MoN in P6₃mc, P = 10 GPa, initial structure: wurtzite; PW91; theoretical energy band gap 0.00 eV [measured: MoN (phase not stated) at ambient pressure: band gap 0 eV (a metal, no gap)]
Ag₃Sn in P6̄m2, 2.5 GPa; WC; density of states within about 0.2 eV of the Fermi energy 0.265 states/eV per atom; mean Fermi speed 12.37 10⁵ m/s